DFT results

HgHO [C2/m] | rev-vdW-DF2 | average Hg-site bond length (3 nearest neighbors) 2.200 Å